Calculated properties

Crystal  Space group  Method  Result
Ag2GeRaS4 (100)  No. 23  r2SCAN+rVV10  surface energy σ 0.5 J m-2
EuB2S4  P21/c  r²SCAN  formation energy from the elements -1.1 eV atom⁻¹
chalcopyrite As2BeGe  -  HSE06  theoretical smallest valence-to-conduction band separation at the same k-point 1.71 eV; theoretical fundamental gap including spin–orbit effects 1.18 eV
Gd2InSbO7  Imma  a learned potential, harmonic, on a structure that the potential relaxed and DFT didn't  lowest zone-center optical phonon frequency (MLIP, imaginary shown as negative) 51 cm⁻¹; highest Γ-point phonon frequency without LO-TO splitting (machine-learning potential) 808 cm⁻¹; lowest cell-doubling zone-boundary phonon frequency (MLIP, imaginary modes shown as negative) 46 cm⁻¹; wavenumber of the largest imaginary mode from a machine-learned force field (written as negative, 0 if absent) 0 cm⁻¹; highest phonon wavenumber calculated with a machine-learning force field 814 cm⁻¹; mean phonon frequency ⟨ω⟩ (MLIP) 344 cm⁻¹